First-principles data

Crystal	Space group	Functional	Result
CuAu3	Pm-3m, No. 221	r2SCAN meta-GGA	spin polarisation of the current, negative for the minority spin 0.00 %; lowest plasma frequency of any direction 7.85 eV; highest plasma frequency of any direction 7.85 eV; resistivity times mean free path 10.1 10⁻¹⁶ Ω m²; resistivity times mean free path, along the best axis 10.1 10⁻¹⁶ Ω m²; resistivity times mean free path, along the worst axis 10.1 10⁻¹⁶ Ω m²
Ti2NbPd	P4/mmm	r2SCAN meta-GGA	spin polarisation of the current, negative for the minority spin 0.00 %; lowest plasma frequency of any direction 3.94 eV; highest plasma frequency of any direction 5.49 eV; resistivity times mean free path 9.3 10⁻¹⁶ Ω m²; resistivity times mean free path, along the best axis 7.8 10⁻¹⁶ Ω m²; resistivity times mean free path, along the worst axis 15.0 10⁻¹⁶ Ω m²
Pb3As2	R-3m	r2SCAN meta-GGA	spin polarisation of the current, negative for the minority spin 0.00 %; lowest plasma frequency of any direction 2.47 eV; highest plasma frequency of any direction 2.51 eV; resistivity times mean free path 56.1 10⁻¹⁶ Ω m²; resistivity times mean free path, along the best axis 52.3 10⁻¹⁶ Ω m²; resistivity times mean free path, along the worst axis 58.2 10⁻¹⁶ Ω m²
GaAl2C	P63/mmc, No. 194	r2SCAN meta-GGA	spin polarisation of the current, negative for the minority spin 0.00 %; lowest plasma frequency of any direction 3.29 eV; highest plasma frequency of any direction 6.50 eV; resistivity times mean free path 17.4 10⁻¹⁶ Ω m²; resistivity times mean free path, along the best axis 13.9 10⁻¹⁶ Ω m²; resistivity times mean free path, along the worst axis 34.9 10⁻¹⁶ Ω m²
D022 VAl3	-	r2SCAN meta-GGA	spin polarisation of the current, negative for the minority spin 0.00 %; lowest plasma frequency of any direction 1.12 eV; highest plasma frequency of any direction 1.33 eV; resistivity times mean free path 90.0 10⁻¹⁶ Ω m²; resistivity times mean free path, along the best axis 65.2 10⁻¹⁶ Ω m²; resistivity times mean free path, along the worst axis 111.2 10⁻¹⁶ Ω m²
Cd2SbTe	P-6m2, No. 187	r2SCAN+rVV10	spin polarisation of the current, negative for the minority spin 0.00 %; root-mean-square Fermi velocity 8.49 10⁵ m/s; lowest plasma frequency of any direction 2.91 eV; resistivity times mean free path 20.6 10⁻¹⁶ Ω m²; resistivity times mean free path, along the best axis 15.8 10⁻¹⁶ Ω m²; resistivity times mean free path, along the worst axis 51.0 10⁻¹⁶ Ω m²
hexagonal Laves phase HfAl2	-	r2SCAN meta-GGA	spin polarisation of the current, negative for the minority spin 0.00 %; lowest plasma frequency of any direction 2.06 eV; highest plasma frequency of any direction 2.29 eV; resistivity times mean free path 40.8 10⁻¹⁶ Ω m²; resistivity times mean free path, along the best axis 40.6 10⁻¹⁶ Ω m²; resistivity times mean free path, along the worst axis 41.0 10⁻¹⁶ Ω m²
ScZr4N	C2/c	r2SCAN meta-GGA	spin polarisation of the current, negative for the minority spin 0.00 %; lowest plasma frequency of any direction 1.67 eV; highest plasma frequency of any direction 2.33 eV; resistivity times mean free path 23.7 10⁻¹⁶ Ω m²; resistivity times mean free path, along the best axis 18.5 10⁻¹⁶ Ω m²; resistivity times mean free path, along the worst axis 32.9 10⁻¹⁶ Ω m²
Ni3S4	Fd-3m	r2SCAN meta-GGA	spin polarisation of the current, negative for the minority spin 65 %; lowest plasma frequency of any direction 2.89 eV; highest plasma frequency of any direction 2.89 eV; resistivity times mean free path 22.8 10⁻¹⁶ Ω m²; resistivity times mean free path, along the best axis 22.8 10⁻¹⁶ Ω m²; resistivity times mean free path, along the worst axis 22.8 10⁻¹⁶ Ω m²
In3Se2	R-3m, No. 166	r2SCAN+rVV10	spin polarisation of the current, negative for the minority spin 0.00 %; root-mean-square Fermi velocity 5.70 10⁵ m/s; lowest plasma frequency of any direction 2.76 eV; resistivity times mean free path 30.1 10⁻¹⁶ Ω m²; resistivity times mean free path, along the best axis 29.1 10⁻¹⁶ Ω m²; resistivity times mean free path, along the worst axis 32.4 10⁻¹⁶ Ω m²
HfZr2O	C2/c, No. 15	r2SCAN meta-GGA	spin polarisation of the current, negative for the minority spin 0.00 %; lowest plasma frequency of any direction 1.60 eV; highest plasma frequency of any direction 2.65 eV; resistivity times mean free path 39.0 10⁻¹⁶ Ω m²; resistivity times mean free path, along the best axis 23.5 10⁻¹⁶ Ω m²; resistivity times mean free path, along the worst axis 59.4 10⁻¹⁶ Ω m²
Sr3Rh2	R-3, No. 148	r2SCAN meta-GGA	spin polarisation of the current, negative for the minority spin -5 %; lowest plasma frequency of any direction 1.47 eV; highest plasma frequency of any direction 1.60 eV; resistivity times mean free path 48.5 10⁻¹⁶ Ω m²; resistivity times mean free path, along the best axis 43.2 10⁻¹⁶ Ω m²; resistivity times mean free path, along the worst axis 51.6 10⁻¹⁶ Ω m²